{"compound": "intermetallic Rh2TiAl (101)", "space_group": "#139", "system": "terminated by Ti over Rh", "method": "r2SCAN", "work function [eV]": 3.01}
{"compound": "yttrium nickel arsenide (YNi4As2)", "space_group": "#136", "system": "(211) surface plane, terminated by Ni over NiAs", "method": "r2SCAN", "work function [eV]": 4.21}
{"compound": "intermetallic LaPtGa2Al4 (100)", "space_group": "#123", "system": "terminated by Ga2Al2 over LaPtAl2", "method": "r2SCAN", "work function [eV]": 4.74}
{"compound": "B6C", "space_group": "R-3m", "system": "(10-14) surface, ending in B over 2 B", "method": "r2SCAN", "work function [eV]": 4.93}
{"compound": "intermetallic Nb2RhPt (101)", "space_group": "#139", "system": "terminated by a half layer of Rh over Nb", "method": "r2SCAN", "work function [eV]": 3.99}
{"compound": "B2 RhHf (100)", "system": "terminated by a half layer of Rh over Hf", "method": "r2SCAN", "work function [eV]": 4.20}
{"compound": "intermetallic Ca5Ag3 (110)", "space_group": "#140", "system": "terminated by a half layer of Ca2Ag2 over 2 Ca", "method": "r2SCAN", "work function [eV]": 2.79}
{"compound": "MgHf3N4", "space_group": "Pm-3m", "system": "(100) surface, ending in Hf2N2 over MgHfN2", "method": "r2SCAN", "work function [eV]": 1.89}
{"compound": "YAu2Si2", "space_group": "I4/mmm", "system": "(101) surface, ending in Au over Si", "method": "r2SCAN", "work function [eV]": 4.80}
{"compound": "InCu2SeS2 (110)", "space_group": "#9", "system": "terminated by S over CuSe", "method": "r2SCAN", "work function [eV]": 5.95}
{"compound": "lithium platinum antimonide (Li2PtSb)", "space_group": "#216", "system": "(111) surface plane, terminated by Li over Pt", "method": "r2SCAN", "work function [eV]": 2.94}
{"compound": "magnesium chromium iridium boride (Mg2CrIr5B2)", "space_group": "#127", "system": "(100) surface plane, terminated by B over Ir", "method": "r2SCAN", "work function [eV]": 5.04}
{"compound": "Nb7Mo", "space_group": "P4/mmm", "system": "(100) surface, ending in Nb3Mo over 4 Nb", "method": "r2SCAN", "work function [eV]": 3.60}
{"compound": "intermetallic Nd3Au3Bi4 (110)", "space_group": "#220", "system": "terminated by NdAu over Bi", "method": "r2SCAN+rVV10", "work function [eV]": 4.00}
{"compound": "barium strontium boride (Ba2SrB18)", "space_group": "#123", "system": "(001) surface plane, terminated by Ba over B, 4 B, B and Sr", "method": "r2SCAN", "work function [eV]": 2.07}
{"compound": "intermetallic CuAgZn2 (001)", "space_group": "#123", "system": "terminated by Zn over Cu", "method": "r2SCAN", "work function [eV]": 3.92}